{"compound": "Cu3Au-type MgPt₃", "system": "(311) slab, 10.6 Å thick layer", "method": "hybrid DFT (HSE06)", "work function [eV]": 4.68}